crystal & space group & case & method & remark & result \\
\hline
Ti$_{4}$IrCo & P4/mmm & +1.2% shear strain between [100] and [001] & PBEsol+DMFT & - & largest local d moment surviving at long times in the paramagnet 0.257 μB; max. instantaneous d moment 1.647 μB; ratio of the quasiparticle effective mass to the band mass 1.269 \\
CaMgCoGa$_{2}$ & P4/mmm & - & PBEsol+DMFT & - & largest local d moment surviving at long times in the paramagnet 0.206 μB; max. instantaneous d moment 1.310 μB; ratio of the quasiparticle effective mass to the band mass 1.200 \\
ZrNi$_{2}$Zn$_{3}$ & P6/mmm & - & PBEsol+DMFT & - & largest local d moment surviving at long times in the paramagnet 0.067 μB; max. instantaneous d moment 0.966 μB; ratio of the quasiparticle effective mass to the band mass 1.149 \\
ordered Cu$_{2}$NiSi$_{0.5}$Ge$_{0.5}$O$_{5}$ & Cm & +1.5% uniaxial strain along [001] & PBEsol+DMFT & - & largest local d moment surviving at long times in the paramagnet 1.886 μB; max. instantaneous d moment 1.916 μB \\
MnCo2Pb & Fm-3m & - & PBEsol+DMFT & - & largest local d moment surviving at long times in the paramagnet 3.598 μB; max. instantaneous d moment 3.738 μB \\
HfVSn3S10 & P3m1 & - & PBEsol+DMFT & - & largest local d moment surviving at long times in the paramagnet 1.036 μB; max. instantaneous d moment 1.916 μB; ratio of the quasiparticle effective mass to the band mass 1.980 \\
CoNi$_{4}$Ag$_{3}$ & P4mm & -1.5% biaxial strain in the (100) plane & PBEsol+DMFT & - & largest local d moment surviving at long times in the paramagnet 1.549 μB; max. instantaneous d moment 1.822 μB \\
FeCoPtNi & Pmmm & - & PBEsol+DMFT & - & largest local d moment surviving at long times in the paramagnet 2.513 μB; max. instantaneous d moment 2.758 μB \\
trigonal lithium metaniobate & - & - & PBEsol+DMFT & - & largest local d moment surviving at long times in the paramagnet 0.000 μB; max. instantaneous d moment 1.360 μB \\
HfNb$_{2}$In & P4/mmm & - & PBEsol+DMFT & - & largest local d moment surviving at long times in the paramagnet 0.132 μB; max. instantaneous d moment 1.736 μB; ratio of the quasiparticle effective mass to the band mass 1.105 \\
Mn$_{2}$Ni$_{3}$ & I4/mmm & - & PBEsol+DMFT & not the ground state & largest local d moment surviving at long times in the paramagnet 3.576 μB; max. instantaneous d moment 3.724 μB \\
LaZrCo$_{2}$Ge$_{2}$ & P-3m1 & - & PBEsol+DMFT & - & largest local d moment surviving at long times in the paramagnet 0.225 μB; max. instantaneous d moment 1.447 μB; ratio of the quasiparticle effective mass to the band mass 1.308 \\